Relaxed structures from a DFT study of these cases:
- methoxo(methyl)bis(methylcyclopentadienyl)hafnium adsorbed on amorphous InGaZnO4 with 6.9 OH per nm²
- the reaction O-H* + Hf(MeCp)2Me(OMe) → O-Hf(MeCp)2(OMe)* + CH4 (Hf(MeCp)2Me(OMe) = methoxo(methyl)bis(methylcyclopentadienyl)hafnium) on amorphous InGaZnO4 with 6.9 OH per nm²
- the reaction O-H* + Hf(MeCp)2Me(OMe) → O-Hf(MeCp)2Me* + MeOH (Hf(MeCp)2Me(OMe) = methoxo(methyl)bis(methylcyclopentadienyl)hafnium) on amorphous InGaZnO4 with 6.9 OH per nm²
- the reaction Hf(MeCp)2Me(OMe) → Hf(MeCp)2(OMe)* + Me* (with one of the surface's OH pulled off it and onto the Hf in the product's settled form, so that the unit has no bond to the surface; Hf(MeCp)2Me(OMe) = methoxo(methyl)bis(methylcyclopentadienyl)hafnium) on amorphous InGaZnO4 with 6.9 OH per nm²

They can include metastable forms and reference structures, such as a clean host or a free molecule. Learned potentials proposed many of the starting structures, and made any amorphous part.

A slab (Ga12H14In12O55Zn12), relaxed in r2SCAN+rVV10 with the first 49 atoms held:
105
Lattice="10.829 0 0 0.3179 10.7511 0 0 0 35" pbc="T T F"
H 6.159 1.301 6.038
H 9.985 6.903 6
O 6.706 1.677 6.732
H 1.832 8.44 6.737
O 10.09 6.826 6.95
O 8.868 9.608 7.05
H 6.772 5.285 7.134
O 2.513 8.651 7.381
H 3.297 10.146 7.561
Zn 3.717 7.121 7.902
Zn 6.086 3.032 8.03
O 6.423 4.947 7.963
O 2.601 5.678 8.016
In 7.698 0.346 8.124
Zn 0.766 6.134 8.088
Ga 9.493 8.29 8.071
O 3.888 10.652 8.162
O 5.386 7.717 8.442
O 4.489 2.702 9.114
O 0.259 7.92 9.051
O 1.716 3.176 9.243
Zn 1.709 9.127 9.236
Ga 4.83 9.322 9.173
O 7.258 2.042 9.269
In 2.622 1.39 9.402
H 9.552 5.044 9.396
O 10.501 5.272 9.447
O 8.415 7.617 9.45
O 6.345 10.305 9.376
In 3.377 4.463 9.578
In 6.727 6.307 9.645
O 9.246 10.39 9.787
O 0.994 0.127 9.881
O 3.435 8.628 10.243
In 5.629 1.426 10.6
O 8.09 4.944 10.619
O 4.987 5.459 10.582
Ga 10.218 0.599 10.681
O 9.913 2.411 10.734
Zn 8.079 2.971 10.749
In 10.23 7.105 10.838
In 7.68 9.351 10.783
In 0.573 3.853 10.89
O 3.678 0.929 11.12
O 2.184 5.177 11.183
Zn 4.381 7.154 11.381
O 6.286 7.765 11.385
O 6.467 2.804 11.964
Zn 2.419 8.978 11.968
O 0.557 8.515 11.875
O 6.577 0.075 11.974
O 1.542 2.363 12.165
O 10.409 5.54 12.207
Zn 5.683 4.577 12.285
Ga 8.687 4.985 12.433
O 9.972 0.341 12.524
O 8.756 8.307 12.466
Ga 2.903 1.209 12.868
O 3.306 7.335 12.903
Ga 7.094 7.538 13.067
Ga 10.264 9.332 13.093
O 8.91 3.307 13.183
O 7.188 5.715 13.209
In 2.312 5.435 13.276
O 3.054 10.125 13.305
In 10.747 2.172 13.481
In 6.55 1.269 13.603
O 4.271 4.628 13.649
O 4.446 1.676 13.886
O 6.023 8.439 14.218
Zn 4.117 8.612 14.164
O 1.588 1.298 14.543
O 0.98 4.077 14.527
Ga 4.752 3.27 14.759
O 1.341 6.614 14.805
O 10.785 9.566 14.833
O 7.455 0.024 15.024
O 6.613 2.965 15.01
Ga 8.411 3.414 14.991
Zn 1.856 10.203 15.027
H 1.858 7.292 15.284
O 9.715 2.149 15.44
O 9.13 5.019 15.488
Ga 6.917 9.253 15.631
Ga 0.215 5.407 15.731
O 2.929 8.738 15.744
Zn 9.205 0.343 15.775
O 8.266 8.051 15.904
In 1.536 2.62 16.114
O 3.663 3.245 16.285
Zn 10.225 8.528 16.439
H 3.526 8.97 16.473
Ga 8.505 6.382 16.63
H 3.694 4.065 16.792
O 5.537 9.562 16.773
O 10.335 6.708 16.964
O 1.025 4.382 17.162
O 1.3 0.952 17.322
H 5.679 10.343 17.313
O 10.032 10.196 17.409
H 10.874 10.637 17.634
O 7.18 5.817 17.691
H 0.605 4.475 18.021
H 1.897 0.9 18.074
H 7.355 4.958 18.08

A slab (C13Ga12H30HfIn12O56Zn12), relaxed in r2SCAN+rVV10 with the first 49 atoms held:
136
Lattice="10.829 0 0 0.3179 10.7511 0 0 0 35" pbc="T T F"
H 6.159 1.301 6.038
H 9.985 6.903 6
O 6.706 1.677 6.732
H 1.832 8.44 6.737
O 10.09 6.826 6.95
O 8.868 9.608 7.05
H 6.772 5.285 7.134
O 2.513 8.651 7.381
H 3.297 10.146 7.561
Zn 3.717 7.121 7.902
Zn 6.086 3.032 8.03
O 6.423 4.947 7.963
O 2.601 5.678 8.016
In 7.698 0.346 8.124
Zn 0.766 6.134 8.088
Ga 9.493 8.29 8.071
O 3.888 10.652 8.162
O 5.386 7.717 8.442
O 4.489 2.702 9.114
O 0.259 7.92 9.051
O 1.716 3.176 9.243
Zn 1.709 9.127 9.236
Ga 4.83 9.322 9.173
O 7.258 2.042 9.269
In 2.622 1.39 9.402
H 9.552 5.044 9.396
O 10.501 5.272 9.447
O 8.415 7.617 9.45
O 6.345 10.305 9.376
In 3.377 4.463 9.578
In 6.727 6.307 9.645
O 9.246 10.39 9.787
O 0.994 0.127 9.881
O 3.435 8.628 10.243
In 5.629 1.426 10.6
O 8.09 4.944 10.619
O 4.987 5.459 10.582
Ga 10.218 0.599 10.681
O 9.913 2.411 10.734
Zn 8.079 2.971 10.749
In 10.23 7.105 10.838
In 7.68 9.351 10.783
In 0.573 3.853 10.89
O 3.678 0.929 11.12
O 2.184 5.177 11.183
Zn 4.381 7.154 11.381
O 6.286 7.765 11.385
O 6.467 2.804 11.964
Zn 2.419 8.978 11.968
O 0.55 8.525 11.883
O 6.61 0.092 11.986
O 1.52 2.334 12.179
O 10.393 5.501 12.18
Zn 5.702 4.58 12.268
O 9.95 0.353 12.528
Ga 8.691 4.94 12.524
O 8.751 8.3 12.472
Ga 2.903 1.216 12.851
O 3.348 7.363 12.913
Ga 7.093 7.522 13.054
Ga 10.238 9.345 13.088
In 2.366 5.429 13.243
O 7.148 5.707 13.194
O 8.819 3.252 13.316
O 3.035 10.139 13.304
In 10.69 2.218 13.486
In 6.668 1.345 13.589
O 4.285 4.61 13.625
O 4.465 1.62 13.848
Zn 4.163 8.661 14.142
O 6.064 8.445 14.239
O 1.008 4.096 14.431
O 1.468 1.269 14.595
Ga 4.717 3.216 14.712
O 1.375 6.713 14.661
O 10.727 9.578 14.842
Zn 1.805 10.153 14.936
O 7.513 0.042 15.043
O 6.578 2.975 15.018
O 9.253 5.294 15.056
Ga 8.379 3.599 15.247
H 1.914 7.331 15.19
Ga 0.269 5.497 15.541
O 9.75 2.306 15.604
Ga 6.967 9.275 15.634
O 2.956 8.774 15.726
Zn 9.235 0.465 15.818
In 1.356 2.639 16.113
H 5.582 5.552 16.091
O 8.199 8 16.084
O 3.521 3.176 16.156
Zn 10.171 8.558 16.438
H 3.522 9.032 16.468
H 3.464 4.026 16.61
H 3.99 6.126 16.612
Ga 8.63 6.276 16.603
C 5.042 6.037 16.91
O 10.435 6.728 16.897
O 5.636 9.61 16.852
O 7.908 4.499 17.033
O 1.171 4.557 17.007
H 5.416 7.059 17.006
H 5.551 10.559 16.986
O 10.021 10.236 17.433
O 1.108 1.217 17.593
H 5.182 3.136 17.647
H 10.85 10.684 17.7
H 0.841 4.819 17.87
C 5.187 5.299 18.203
H 1.718 1.305 18.331
H 10.259 3.235 18.335
C 5.225 3.893 18.414
O 8.095 6.546 18.602
H 7.253 8.422 18.821
Hf 7.496 4.637 18.962
H 10.724 6.19 19.011
H 9.014 8.351 19.008
C 9.687 3.436 19.228
C 8.08 7.824 19.216
H 8.388 1.629 19.289
C 5.342 5.904 19.474
H 5.386 6.97 19.646
C 8.674 2.576 19.729
C 5.372 3.646 19.798
C 10.762 5.692 19.985
C 9.795 4.557 20.083
H 0.955 5.339 20.157
H 5.414 2.671 20.257
H 7.967 7.716 20.299
C 5.461 4.895 20.457
H 10.55 6.445 20.745
C 8.16 3.158 20.908
C 8.82 4.392 21.106
H 7.386 2.749 21.537
H 5.593 5.05 21.517
H 8.652 5.081 21.923

A slab (C13Ga12H30HfIn12O56Zn12), relaxed in r2SCAN+rVV10 with the first 49 atoms held:
136
Lattice="10.829 0 0 0.3179 10.7511 0 0 0 35" pbc="T T F"
H 6.159 1.301 6.038
H 9.985 6.903 6
O 6.706 1.677 6.732
H 1.832 8.44 6.737
O 10.09 6.826 6.95
O 8.868 9.608 7.05
H 6.772 5.285 7.134
O 2.513 8.651 7.381
H 3.297 10.146 7.561
Zn 3.717 7.121 7.902
Zn 6.086 3.032 8.03
O 6.423 4.947 7.963
O 2.601 5.678 8.016
In 7.698 0.346 8.124
Zn 0.766 6.134 8.088
Ga 9.493 8.29 8.071
O 3.888 10.652 8.162
O 5.386 7.717 8.442
O 4.489 2.702 9.114
O 0.259 7.92 9.051
O 1.716 3.176 9.243
Zn 1.709 9.127 9.236
Ga 4.83 9.322 9.173
O 7.258 2.042 9.269
In 2.622 1.39 9.402
H 9.552 5.044 9.396
O 10.501 5.272 9.447
O 8.415 7.617 9.45
O 6.345 10.305 9.376
In 3.377 4.463 9.578
In 6.727 6.307 9.645
O 9.246 10.39 9.787
O 0.994 0.127 9.881
O 3.435 8.628 10.243
In 5.629 1.426 10.6
O 8.09 4.944 10.619
O 4.987 5.459 10.582
Ga 10.218 0.599 10.681
O 9.913 2.411 10.734
Zn 8.079 2.971 10.749
In 10.23 7.105 10.838
In 7.68 9.351 10.783
In 0.573 3.853 10.89
O 3.678 0.929 11.12
O 2.184 5.177 11.183
Zn 4.381 7.154 11.381
O 6.286 7.765 11.385
O 6.467 2.804 11.964
Zn 2.419 8.978 11.968
O 0.553 8.515 11.882
O 6.574 0.071 11.978
O 1.54 2.358 12.175
O 10.413 5.539 12.203
Zn 5.691 4.578 12.281
Ga 8.692 4.989 12.44
O 9.976 0.341 12.525
O 8.747 8.31 12.471
Ga 2.906 1.214 12.866
O 3.313 7.343 12.906
Ga 7.086 7.542 13.07
Ga 10.253 9.333 13.097
O 8.9 3.292 13.157
O 7.181 5.719 13.203
In 2.324 5.436 13.274
O 3.042 10.133 13.302
In 10.744 2.171 13.49
In 6.559 1.274 13.6
O 4.279 4.635 13.647
O 4.445 1.674 13.888
O 6.018 8.445 14.233
Zn 4.114 8.623 14.165
O 1.018 4.078 14.523
O 1.575 1.297 14.577
Ga 4.751 3.273 14.753
O 1.363 6.629 14.799
O 10.757 9.562 14.841
O 6.612 2.974 14.99
Ga 8.404 3.447 14.969
Zn 1.816 10.19 14.98
O 7.438 0.04 15.054
O 9.178 5.071 15.315
H 1.873 7.307 15.283
O 9.693 2.168 15.428
Ga 6.915 9.259 15.646
Ga 0.232 5.418 15.703
O 2.923 8.775 15.742
Zn 9.178 0.379 15.832
O 8.248 8.045 15.928
In 1.553 2.635 16.132
O 3.679 3.254 16.293
Zn 10.201 8.521 16.449
Ga 8.504 6.33 16.547
H 3.494 9.042 16.478
H 3.689 4.112 16.739
H 4.93 5.773 16.714
O 5.576 9.552 16.847
O 10.315 6.691 16.942
O 1.018 4.407 17.156
H 3.306 6.207 17.345
H 4.635 7.373 17.336
H 5.725 10.362 17.344
O 1.251 1.06 17.433
H 6.751 2.281 17.358
O 7.24 5.456 17.427
O 10.022 10.187 17.425
C 4.386 6.324 17.491
H 9.315 3.059 17.629
H 10.849 10.639 17.68
H 0.586 4.512 18.01
H 1.801 1.069 18.221
C 7.274 2.435 18.293
C 8.618 2.87 18.435
C 4.799 5.9 18.861
H 4.043 3.81 19.044
Hf 7.092 4.758 19.245
H 8.687 7.727 19.195
C 4.572 4.647 19.48
C 6.742 2.276 19.59
H 5.885 7.693 19.573
H 5.74 1.953 19.83
C 8.924 2.964 19.809
C 5.527 6.694 19.776
H 0.222 2.821 19.879
O 8.557 5.819 20.005
C 8.828 7.185 20.141
H 10.404 4.438 20.266
C 10.243 3.362 20.38
C 7.75 2.627 20.524
H 9.867 7.332 20.453
C 5.115 4.691 20.794
H 8.175 7.652 20.89
C 5.707 5.956 20.973
H 10.297 3.136 21.445
H 5.084 3.895 21.522
H 7.656 2.612 21.601
H 6.235 6.291 21.854

A slab (Ga12H14In12O55Zn12), relaxed in r2SCAN+rVV10 with the first 49 atoms held:
105
Lattice="10.829 0 0 0.3179 10.7511 0 0 0 35" pbc="T T F"
H 6.159 1.301 6.038
H 9.985 6.903 6
O 6.706 1.677 6.732
H 1.831 8.44 6.737
O 10.09 6.826 6.95
O 8.868 9.608 7.05
H 6.772 5.285 7.134
O 2.513 8.651 7.381
H 3.297 10.146 7.561
Zn 3.717 7.121 7.902
Zn 6.086 3.032 8.03
O 6.423 4.947 7.963
O 2.601 5.678 8.016
In 7.698 0.346 8.124
Zn 0.766 6.134 8.088
Ga 9.493 8.29 8.071
O 3.888 10.652 8.162
O 5.386 7.717 8.442
O 4.489 2.702 9.114
O 0.259 7.92 9.051
O 1.716 3.176 9.243
Zn 1.709 9.127 9.236
Ga 4.83 9.322 9.173
O 7.258 2.042 9.269
In 2.622 1.39 9.402
H 9.552 5.044 9.396
O 10.501 5.272 9.447
O 6.345 10.305 9.376
O 8.415 7.617 9.45
In 3.377 4.463 9.578
In 6.727 6.307 9.645
O 9.246 10.389 9.787
O 0.994 0.127 9.881
O 3.435 8.629 10.243
In 5.629 1.426 10.6
O 8.09 4.944 10.619
O 4.987 5.459 10.582
Ga 10.218 0.599 10.681
O 9.913 2.411 10.734
Zn 8.079 2.971 10.749
In 10.23 7.105 10.838
In 7.68 9.351 10.783
In 0.573 3.853 10.89
O 3.678 0.929 11.12
O 2.184 5.177 11.183
Zn 4.381 7.154 11.381
O 6.287 7.765 11.385
O 6.467 2.804 11.964
Zn 2.419 8.977 11.968
O 0.557 8.508 11.885
O 6.583 0.075 11.97
O 1.54 2.359 12.116
O 10.403 5.54 12.21
Zn 5.675 4.574 12.287
Ga 8.682 4.982 12.433
O 9.965 0.34 12.524
O 8.757 8.313 12.477
Ga 2.894 1.188 12.866
O 3.303 7.322 12.902
Ga 7.093 7.536 13.067
Ga 10.277 9.336 13.099
O 8.909 3.3 13.185
O 7.185 5.712 13.212
In 2.309 5.436 13.276
O 3.054 10.107 13.32
In 10.753 2.178 13.442
In 6.543 1.258 13.6
O 4.266 4.615 13.655
O 4.451 1.654 13.884
O 6.009 8.434 14.21
Zn 4.098 8.615 14.167
O 1.622 1.323 14.449
O 0.966 4.067 14.519
Ga 4.739 3.248 14.756
O 1.332 6.597 14.822
O 10.778 9.596 14.855
O 7.439 0.01 15.031
O 6.608 2.945 15.024
Ga 8.409 3.381 14.988
Zn 1.884 10.286 15.202
H 1.856 7.286 15.286
O 9.73 2.123 15.438
O 9.12 4.978 15.511
Ga 6.906 9.23 15.626
Zn 9.216 0.313 15.722
Ga 0.209 5.373 15.734
O 2.904 8.69 15.74
O 8.245 8.001 15.878
In 1.507 2.566 16.08
O 3.628 3.198 16.269
Zn 10.221 8.458 16.339
H 3.464 8.845 16.515
Ga 8.49 6.344 16.633
H 3.655 4.005 16.797
O 5.586 9.522 16.835
O 1.429 0.694 17.015
O 10.325 6.675 16.967
H 5.546 10.441 17.115
O 0.982 4.296 17.162
O 10.017 10.136 17.389
H 0.641 0.445 17.52
O 7.191 5.815 17.742
H 0.573 4.383 18.027
H 7.292 4.9 18.018
H 9.37 10.087 18.098

A slab (C14Ga12H34HfIn12O56Zn12), relaxed in r2SCAN+rVV10 with the first 49 atoms held:
141
Lattice="10.829 0 0 0.3179 10.7511 0 0 0 35" pbc="T T F"
H 6.159 1.301 6.038
H 9.985 6.903 6
O 6.706 1.677 6.732
H 1.832 8.44 6.737
O 10.09 6.826 6.95
O 8.868 9.608 7.05
H 6.772 5.285 7.134
O 2.513 8.651 7.381
H 3.297 10.146 7.561
Zn 3.717 7.121 7.902
Zn 6.086 3.032 8.03
O 6.423 4.947 7.963
O 2.601 5.678 8.016
In 7.698 0.346 8.124
Zn 0.766 6.134 8.088
Ga 9.493 8.29 8.071
O 3.888 10.652 8.162
O 5.386 7.717 8.442
O 4.489 2.702 9.114
O 0.259 7.92 9.051
O 1.716 3.176 9.243
Zn 1.709 9.127 9.236
Ga 4.83 9.322 9.173
O 7.258 2.042 9.269
In 2.622 1.39 9.402
H 9.552 5.044 9.396
O 10.501 5.272 9.447
O 8.415 7.617 9.45
O 6.345 10.305 9.376
In 3.377 4.463 9.578
In 6.727 6.307 9.645
O 9.246 10.39 9.787
O 0.994 0.127 9.881
O 3.435 8.628 10.243
In 5.629 1.426 10.6
O 8.09 4.944 10.619
O 4.987 5.459 10.582
Ga 10.218 0.599 10.681
O 9.913 2.411 10.734
Zn 8.079 2.971 10.749
In 10.23 7.105 10.838
In 7.68 9.351 10.783
In 0.573 3.853 10.89
O 3.678 0.929 11.12
O 2.184 5.177 11.183
Zn 4.381 7.154 11.381
O 6.286 7.765 11.385
O 6.467 2.804 11.964
Zn 2.419 8.978 11.968
O 0.564 8.507 11.877
O 6.58 0.073 11.976
O 1.539 2.356 12.129
O 10.402 5.55 12.213
Zn 5.687 4.574 12.284
Ga 8.683 4.986 12.435
O 9.955 0.344 12.52
O 8.764 8.318 12.464
Ga 2.895 1.196 12.861
O 3.289 7.319 12.899
Ga 7.112 7.536 13.068
Ga 10.283 9.341 13.087
O 8.898 3.316 13.198
O 7.183 5.715 13.209
In 2.33 5.402 13.286
O 3.059 10.11 13.316
In 10.738 2.183 13.452
In 6.556 1.265 13.604
O 4.281 4.6 13.646
O 4.452 1.645 13.879
Zn 4.122 8.606 14.119
O 6.025 8.431 14.22
O 1.597 1.309 14.47
O 0.923 4.06 14.483
Ga 4.736 3.236 14.762
O 10.856 9.568 14.816
O 7.444 0.012 15.047
O 6.607 2.948 15.024
Ga 8.412 3.398 15.011
O 1.623 6.408 15.05
Zn 1.92 10.249 15.142
O 9.713 2.113 15.417
H 1.984 7.238 15.403
O 9.094 4.994 15.568
Ga 6.982 9.195 15.61
Zn 9.212 0.322 15.767
Ga 0.223 5.322 15.781
O 8.338 7.974 15.753
O 3.085 8.778 15.801
In 1.563 2.58 16.066
O 3.63 3.204 16.258
Zn 10.255 8.49 16.33
H 3.769 9.061 16.433
Ga 8.555 6.381 16.714
H 3.695 4.032 16.815
O 10.415 6.705 16.935
O 5.709 9.376 16.92
O 1.412 0.692 17.07
O 0.704 4.101 17.185
H 3.622 6.127 17.226
O 9.989 10.12 17.394
H 5.917 10.104 17.512
H 10.843 10.531 17.617
H 5.908 3.842 17.694
H 2.055 0.491 17.757
O 3.798 5.347 17.765
H 5.694 2.119 17.889
H 6.33 6.07 17.942
H 1.072 4.479 18.014
H 2.079 8.654 18.024
C 7.372 6.189 18.241
C 5.917 3.038 18.431
H 4.625 8.026 18.534
H 3.077 2.332 18.713
H 6.929 2.965 18.833
H 7.461 7.122 18.803
H 7.656 5.355 18.882
H 0.883 7.748 18.937
C 1.733 8.426 19.034
H 10.281 5.598 19.25
C 3.574 2.823 19.537
C 4.926 3.258 19.527
O 1.433 5.189 19.537
C 4.195 7.722 19.481
H 1.366 9.353 19.486
Hf 3.382 5.358 19.743
C 2.837 7.842 19.854
C 10.976 5.373 20.063
H 10.639 4.466 20.581
H 5.969 6.919 20.564
C 4.913 7.134 20.554
C 3.01 3.11 20.8
C 5.167 3.876 20.775
H 10.952 6.206 20.775
H 1.996 2.9 21.102
H 6.106 4.309 21.087
C 2.721 7.32 21.173
C 3.987 3.778 21.566
C 3.998 6.904 21.608
H 1.809 7.264 21.748
H 3.872 4.115 22.584
H 4.235 6.485 22.574

A slab (C13Ga12H30HfIn12O55Zn12), relaxed in r2SCAN+rVV10 with the first 49 atoms held:
135
Lattice="10.829 0 0 0.3179 10.7511 0 0 0 35" pbc="T T F"
H 6.159 1.301 6.038
H 9.985 6.903 6
O 6.706 1.677 6.732
H 1.831 8.44 6.737
O 10.09 6.826 6.95
O 8.868 9.608 7.05
H 6.772 5.285 7.134
O 2.513 8.651 7.381
H 3.297 10.146 7.561
Zn 3.717 7.121 7.902
Zn 6.086 3.032 8.03
O 6.423 4.947 7.963
O 2.601 5.678 8.016
In 7.698 0.346 8.124
Zn 0.766 6.134 8.088
Ga 9.493 8.29 8.071
O 3.888 10.652 8.162
O 5.386 7.717 8.442
O 4.489 2.702 9.114
O 0.259 7.92 9.051
O 1.716 3.176 9.243
Zn 1.709 9.127 9.236
Ga 4.83 9.322 9.173
O 7.258 2.042 9.269
In 2.622 1.39 9.402
H 9.552 5.044 9.396
O 10.501 5.272 9.447
O 6.345 10.305 9.376
O 8.415 7.617 9.45
In 3.377 4.463 9.578
In 6.727 6.307 9.645
O 9.246 10.389 9.787
O 0.994 0.127 9.881
O 3.435 8.629 10.243
In 5.629 1.426 10.6
O 8.09 4.944 10.619
O 4.987 5.459 10.582
Ga 10.218 0.599 10.681
O 9.913 2.411 10.734
Zn 8.079 2.971 10.749
In 10.23 7.105 10.838
In 7.68 9.351 10.783
In 0.573 3.853 10.89
O 3.678 0.929 11.12
O 2.184 5.177 11.183
Zn 4.381 7.154 11.381
O 6.287 7.765 11.385
O 6.467 2.804 11.964
Zn 2.419 8.977 11.968
O 0.554 8.508 11.894
O 6.583 0.074 11.972
O 1.538 2.355 12.12
O 10.405 5.536 12.205
Zn 5.676 4.573 12.285
Ga 8.687 4.977 12.443
O 9.969 0.34 12.529
O 8.754 8.315 12.487
Ga 2.894 1.191 12.868
O 3.305 7.324 12.901
Ga 7.089 7.532 13.06
Ga 10.276 9.339 13.11
O 8.901 3.277 13.168
O 7.179 5.71 13.205
In 2.321 5.433 13.275
O 3.046 10.111 13.322
In 10.753 2.181 13.451
In 6.55 1.274 13.592
O 4.273 4.618 13.659
O 4.453 1.664 13.88
O 6.003 8.428 14.205
Zn 4.088 8.621 14.164
O 1.612 1.323 14.461
O 1.007 4.067 14.513
Ga 4.746 3.257 14.764
O 1.33 6.618 14.804
O 10.751 9.601 14.877
O 7.426 0.026 15.044
O 6.616 2.96 15.005
Ga 8.41 3.415 14.979
Zn 1.863 10.288 15.212
O 9.166 5.052 15.31
H 1.856 7.294 15.281
O 9.713 2.153 15.458
Ga 6.888 9.248 15.607
Zn 9.203 0.341 15.749
Ga 0.223 5.383 15.7
O 2.898 8.698 15.744
O 8.202 8.015 15.942
In 1.54 2.576 16.09
O 3.65 3.155 16.278
Zn 10.182 8.467 16.37
Ga 8.486 6.3 16.53
H 3.474 8.869 16.504
O 5.549 9.506 16.818
O 1.438 0.703 17.03
H 3.811 3.801 16.981
O 10.298 6.663 16.953
O 0.925 4.287 17.144
H 5.478 10.427 17.088
H 6.7 1.933 17.229
O 10 10.148 17.409
H 0.652 0.473 17.546
O 7.316 5.386 17.502
H 0.54 4.393 18.017
H 9.088 3.102 18.067
H 9.368 10.137 18.134
C 6.544 1.646 18.272
H 6.876 0.607 18.391
H 6.575 8.148 18.409
H 5.469 1.657 18.47
H 4.328 5.369 18.484
H 4.706 3.634 18.669
C 8.539 3.131 19
C 4.787 4.618 19.14
C 7.282 2.532 19.219
H 4.05 7.706 19.182
Hf 6.975 5.127 19.386
H 9.032 7.477 19.351
C 6.801 7.667 19.351
C 8.082 7.318 19.846
H 4.188 4.576 20.054
C 8.929 3.812 20.18
C 4.371 7.572 20.215
H 9.847 4.363 20.329
C 5.828 7.264 20.291
C 6.9 2.835 20.555
H 3.761 6.788 20.665
H 4.159 8.504 20.747
H 5.979 2.52 21.024
C 7.902 6.705 21.109
C 7.92 3.595 21.155
C 6.516 6.648 21.372
H 8.688 6.331 21.746
H 7.918 3.975 22.164
H 6.051 6.225 22.252

A slab (C13Ga12H30HfIn12O55Zn12), relaxed in r2SCAN+rVV10 with the first 49 atoms held:
135
Lattice="10.829 0 0 0.3179 10.7511 0 0 0 35" pbc="T T F"
H 6.159 1.301 6.038
H 9.985 6.903 6
O 6.706 1.677 6.732
H 1.832 8.44 6.737
O 10.09 6.826 6.95
O 8.868 9.608 7.05
H 6.772 5.285 7.134
O 2.513 8.651 7.381
H 3.297 10.146 7.561
Zn 3.717 7.121 7.902
Zn 6.086 3.032 8.03
O 6.423 4.947 7.963
O 2.601 5.678 8.016
In 7.698 0.346 8.124
Zn 0.766 6.134 8.088
Ga 9.493 8.29 8.071
O 3.888 10.652 8.162
O 5.386 7.717 8.442
O 4.489 2.702 9.114
O 0.259 7.92 9.051
O 1.716 3.176 9.243
Zn 1.709 9.127 9.236
Ga 4.83 9.322 9.173
O 7.258 2.042 9.269
In 2.622 1.39 9.402
H 9.552 5.044 9.396
O 10.501 5.272 9.447
O 8.415 7.617 9.45
O 6.345 10.305 9.376
In 3.377 4.463 9.578
In 6.727 6.307 9.645
O 9.246 10.39 9.787
O 0.994 0.127 9.881
O 3.435 8.628 10.243
In 5.629 1.426 10.6
O 8.09 4.944 10.619
O 4.987 5.459 10.582
Ga 10.218 0.599 10.681
O 9.913 2.411 10.734
Zn 8.079 2.971 10.749
In 10.23 7.105 10.838
In 7.68 9.351 10.783
In 0.573 3.853 10.89
O 3.678 0.929 11.12
O 2.184 5.177 11.183
Zn 4.381 7.154 11.381
O 6.286 7.765 11.385
O 6.467 2.804 11.964
Zn 2.419 8.978 11.968
O 0.554 8.508 11.895
O 6.583 0.074 11.973
O 1.538 2.356 12.121
O 10.405 5.536 12.206
Zn 5.675 4.573 12.286
Ga 8.687 4.978 12.442
O 9.969 0.339 12.529
O 8.753 8.315 12.489
Ga 2.894 1.191 12.868
O 3.305 7.324 12.902
Ga 7.089 7.531 13.06
Ga 10.276 9.338 13.111
O 8.901 3.279 13.169
O 7.179 5.709 13.205
In 2.318 5.434 13.275
O 3.046 10.112 13.322
In 10.752 2.18 13.451
In 6.55 1.275 13.591
O 4.272 4.619 13.659
O 4.453 1.666 13.879
O 6.003 8.427 14.206
Zn 4.087 8.622 14.164
O 1.611 1.323 14.462
O 1.004 4.068 14.517
Ga 4.747 3.258 14.764
O 1.322 6.621 14.801
O 10.749 9.6 14.878
O 7.426 0.026 15.044
O 6.616 2.961 15.005
Ga 8.411 3.415 14.98
Zn 1.861 10.289 15.212
O 9.162 5.053 15.318
H 1.85 7.295 15.279
O 9.713 2.153 15.457
Ga 6.886 9.249 15.607
Zn 9.203 0.341 15.749
Ga 0.219 5.385 15.702
O 2.897 8.701 15.745
O 8.198 8.015 15.953
In 1.54 2.578 16.089
O 3.651 3.15 16.276
Zn 10.179 8.468 16.373
Ga 8.483 6.3 16.541
H 3.475 8.877 16.502
O 5.543 9.512 16.812
O 1.437 0.706 17.032
H 3.815 3.789 16.986
O 10.295 6.664 16.958
O 0.923 4.288 17.142
H 5.479 10.432 17.088
H 6.775 1.927 17.219
O 10 10.15 17.411
H 0.649 0.476 17.546
O 7.305 5.389 17.509
H 0.58 4.417 18.03
H 9.111 3.154 18.127
H 9.366 10.14 18.133
C 6.59 1.644 18.258
H 6.925 0.607 18.392
H 5.509 1.645 18.42
H 4.29 5.316 18.445
H 6.579 8.148 18.381
H 4.695 3.588 18.656
C 8.536 3.167 19.045
H 4.021 7.713 19.005
C 4.753 4.579 19.114
C 7.286 2.54 19.227
C 6.752 7.669 19.335
Hf 6.928 5.13 19.387
H 8.979 7.48 19.459
C 8.004 7.32 19.902
H 4.143 4.54 20.021
C 4.276 7.57 20.056
C 8.878 3.852 20.238
C 5.728 7.268 20.218
H 9.779 4.421 20.414
H 3.643 6.779 20.458
C 6.859 2.831 20.552
H 4.026 8.496 20.582
H 5.932 2.495 20.992
C 7.845 3.611 21.182
C 7.753 6.716 21.157
C 6.354 6.658 21.341
H 8.501 6.345 21.84
H 7.805 3.987 22.193
H 5.84 6.238 22.194
